DFT results

Compound & Symmetry & Functional & Result \\
\hline
FeOCl·H2O & P21 & DFT-r2SCAN & enthalpy of formation -1.19 eV atom⁻¹ \\
cubic VIr3 & Pm-3m & DFT-PBE & net magnetization 0.00 μB/atom \\
cubic Ra2HgGe & Fm-3m & r²SCAN+rVV10 & G-modulus 20 GPa; elastic modulus 49 GPa \\
monoclinic NaGdSiS4 & P21 & DFT-HSE06 & calculated band gap 3.78 eV \\
tetragonal Ag2InGaTe4 & I-4 & DFT-HSE06 & net magnetization 0.00 μB/atom \\
orthorhombic TiWB2 & Amm2 & DFT-r2SCAN & G-modulus 239.6 GPa; elastic modulus 565 GPa \\
Cs3AgTe & P3m1 & r²SCAN+rVV10 & enthalpy of formation -0.64 eV atom⁻¹ \\
tetragonal Ti10Mn2Fe9Pt3 & P4/mmm & DFT-r2SCAN & average volume per atom 13.4 Å^3/atom \\
orthorhombic BaZnCl4 & Pnna & r²SCAN+rVV10 & net magnetization 0.00 μB/atom \\
orthorhombic GdBiSe3 & Pnma & r²SCAN+rVV10 & enthalpy of formation -1.20 eV atom⁻¹ \\
Rb2ZnI4 & P21/m & HSEsol & average volume per atom 43.1 Å^3/atom \\
ThVO3 & Pnma & r²SCAN+U & average volume per atom 12.7 Å^3/atom \\